Computed values

crystal, symmetry, theory, result
Bi2GaSe4Cl, C2/m, r2SCAN+rVV10, electron density of states mass 0.44 m_e; effective density of conduction states at 300 K 7.3e+18 per cm³; distance to the next conduction band 1.19 eV; hole mass 0.54 m_e; hole density of states mass 1.9 m_e; effective density of valence states at 300 K 6.7e+19 per cm³
Cs4Cd3F10 (cesium cadmium fluoride), I4/mmm, DFT (r2SCAN), electron density of states mass 0.52 m_e; effective density of conduction states at 300 K 9.4e+18 per cm³; distance to the next conduction band 0.61 eV; hole mass 2.1 m_e; hole density of states mass 8.3 m_e; effective density of valence states at 300 K 6e+20 per cm³
Li2ZnS2, P3m1, DFT (r2SCAN), electron density of states mass 0.25 m_e; effective density of conduction states at 300 K 3.1e+18 per cm³; distance to the next conduction band 2.97 eV; hole mass 0.85 m_e; hole density of states mass 1.3 m_e; effective density of valence states at 300 K 3.7e+19 per cm³
Cs2KCmCl6, Fm-3m, r2SCAN+rVV10, electron density of states mass 19 m_e; effective density of conduction states at 300 K 2.1e+21 per cm³; distance to the next conduction band of its spin 0.15 eV; distance to the conduction bottom of the other spin 0.93 eV; hole mass 5.3 m_e; hole density of states mass 5.4 m_e
AuIrS2, C2/c, DFT (r2SCAN), electron density of states mass 0.63 m_e; effective density of conduction states at 300 K 1.2e+19 per cm³; distance to the next conduction band 0.81 eV; hole mass 0.61 m_e; hole density of states mass 1.7 m_e; effective density of valence states at 300 K 5.4e+19 per cm³
C14H28N12O10, P-1, r2SCAN+rVV10, electron density of states mass 3.4 m_e; effective density of conduction states at 300 K 1.6e+20 per cm³; distance to the next conduction band 0.06 eV; hole mass 8.4 m_e; hole density of states mass 9.4 m_e; effective density of valence states at 300 K 7.3e+20 per cm³
LiMnFeO4 (lithium manganese iron oxide), Imma, r2SCAN+U, electron density of states mass 1.9 m_e; effective density of conduction states at 300 K 6.5e+19 per cm³; distance to the next conduction band of its spin 0.00 eV; distance to the conduction bottom of the other spin 0.89 eV; hole mass 1.6 m_e; hole density of states mass 1.2 m_e
Nd3Si2S8I, C2/c, DFT (r2SCAN), electron density of states mass 2.6 m_e; effective density of conduction states at 300 K 1.1e+20 per cm³; distance to the next conduction band 0.00 eV; hole mass 1.4 m_e; hole density of states mass 1.7 m_e; effective density of valence states at 300 K 5.7e+19 per cm³
Pb2Cu(OH)4Cl2, P4mm, r2SCAN+rVV10, electron density of states mass 13 m_e; effective density of conduction states at 300 K 1.2e+21 per cm³; distance to the next conduction band of its spin 1.02 eV; hole mass 1.9 m_e; hole density of states mass 9.3 m_e; effective density of valence states at 300 K 7.2e+20 per cm³
BiCdInS4 (bismuth cadmium indium sulfide), Imma, r2SCAN+rVV10, electron density of states mass 0.25 m_e; effective density of conduction states at 300 K 3.1e+18 per cm³; distance to the next conduction band 0.45 eV; hole mass 1.3 m_e; hole density of states mass 2.7 m_e; effective density of valence states at 300 K 1.1e+20 per cm³
CsRbCaH4 (cesium rubidium calcium hydride), I4mm, DFT (r2SCAN), electron density of states mass 3.2 m_e; effective density of conduction states at 300 K 1.5e+20 per cm³; distance to the next conduction band 0.90 eV; hole mass 1.6 m_e; hole density of states mass 4.5 m_e; effective density of valence states at 300 K 2.4e+20 per cm³
CsNp(AsO4)2, P-3, DFT (r2SCAN), electron density of states mass 8.2 m_e; effective density of conduction states at 300 K 5.9e+20 per cm³; distance to the next conduction band of its spin 0.00 eV; distance to the conduction bottom of the other spin 0.63 eV; hole mass 37 m_e; hole density of states mass 12 m_e
Ca2Bi2O7, Imma, DFT (r2SCAN), electron density of states mass 0.30 m_e; effective density of conduction states at 300 K 4e+18 per cm³; distance to the next conduction band 2.34 eV; hole mass 3.3 m_e; hole density of states mass 7.8 m_e; effective density of valence states at 300 K 5.4e+20 per cm³
ZnNiO2 (zinc nickel oxide), R-3m, r2SCAN+U, electron density of states mass 0.27 m_e; effective density of conduction states at 300 K 3.5e+18 per cm³; distance to the next conduction band of its spin 1.46 eV; hole mass 1.6 m_e; hole density of states mass 3.7 m_e; effective density of valence states at 300 K 1.8e+20 per cm³
K2Sc2HfSe6 (potassium scandium hafnium selenide), C2/m, r2SCAN+rVV10, electron density of states mass 1.9 m_e; effective density of conduction states at 300 K 6.3e+19 per cm³; distance to the next conduction band 0.23 eV; hole mass 0.54 m_e; hole density of states mass 1.4 m_e; effective density of valence states at 300 K 4.3e+19 per cm³
RbFeNpN3 (rubidium iron neptunium nitride), P-1, DFT (r2SCAN), electron density of states mass 4.8 m_e; effective density of conduction states at 300 K 2.7e+20 per cm³; distance to the next conduction band of its spin 0.02 eV; hole mass 3.1 m_e; hole density of states mass 4.4 m_e; effective density of valence states at 300 K 2.3e+20 per cm³
Na3VSiO4(BO3), P21/m, r2SCAN+U, electron density of states mass 15 m_e; effective density of conduction states at 300 K 1.5e+21 per cm³; distance to the next conduction band of its spin 0.00 eV; hole mass 17 m_e; hole density of states mass 12 m_e; effective density of valence states at 300 K 9.8e+20 per cm³
C12H9Cl3N2Sn, P-1, r2SCAN+rVV10, electron density of states mass 8.8 m_e; effective density of conduction states at 300 K 6.6e+20 per cm³; distance to the next conduction band 0.06 eV; hole mass 3.6 m_e; hole density of states mass 4.6 m_e; effective density of valence states at 300 K 2.4e+20 per cm³
CaSbO2Br, P21/m, DFT (r2SCAN), electron density of states mass 3.0 m_e; effective density of conduction states at 300 K 1.3e+20 per cm³; distance to the next conduction band 0.34 eV; hole mass 1.1 m_e; hole density of states mass 1.7 m_e; effective density of valence states at 300 K 5.6e+19 per cm³
BaLaMnTe4 (barium lanthanum manganese telluride), P21/m, r2SCAN+rVV10, electron density of states mass 2.3 m_e; effective density of conduction states at 300 K 8.7e+19 per cm³; distance to the next conduction band of its spin 0.00 eV; hole mass 0.13 m_e; hole density of states mass 2.2 m_e; effective density of valence states at 300 K 8.2e+19 per cm³
NiGeTeO6, P-31c, r2SCAN+U, electron density of states mass 0.34 m_e; effective density of conduction states at 300 K 5e+18 per cm³; distance to the next conduction band of its spin 1.25 eV; hole mass 3.2 m_e; hole density of states mass 7.4 m_e; effective density of valence states at 300 K 5.1e+20 per cm³
SrPbMo2O8, I-4m2, DFT (r2SCAN), electron density of states mass 2.0 m_e; effective density of conduction states at 300 K 7e+19 per cm³; distance to the next conduction band 0.39 eV; hole mass 2.1 m_e; hole density of states mass 4.5 m_e; effective density of valence states at 300 K 2.4e+20 per cm³
hexagonal KLiSO4, -, DFT (r2SCAN), electron density of states mass 0.61 m_e; effective density of conduction states at 300 K 1.2e+19 per cm³; distance to the next conduction band 1.40 eV; hole mass 5.8 m_e; hole density of states mass 9.5 m_e; effective density of valence states at 300 K 7.3e+20 per cm³
Ca2Fe3Sb(PO4)6, R3, r2SCAN+U, electron density of states mass 21 m_e; effective density of conduction states at 300 K 2.4e+21 per cm³; distance to the next conduction band of its spin 0.00 eV; distance to the conduction bottom of the other spin 0.10 eV; hole mass 2.6 m_e; hole density of states mass 2.3 m_e